Computed values

monoclinic LaNaSe4Sr2 (P2/m) by DFT-PBEsol => static dielectric constant 13.9
tetragonal C4HfSi3 (P-4m2), lattice fixed to that of TiSi3C4 by DFT-r2SCAN (remark: doubtful) => static dielectric constant 12.6
rhombohedral BiKSe2 (R3m) by DFT-PBEsol => static dielectric constant 30.3
hexagonal Al2AuCuO4 (P-6m2), 1/1 SL by DFT-PBEsol => static dielectric constant 11.4
trigonal Cs2S3TeY2 (P3m1), under biaxial strain of -4.5% in the (0001) plane, other dimensions fixed by DFT-r2SCAN => static dielectric constant 11.2
Al4GeO8 (C2/m), +2% uniaxial strain along [100] by DFT-r2SCAN => static dielectric constant 8.3
cubic Ag3KSe4Zr (P-43m) by r2SCAN+D3(BJ)-ATM => static dielectric constant 6.1
cubic CdH6IrNa (F-43m) by DFT-PBEsol => static dielectric constant 20.4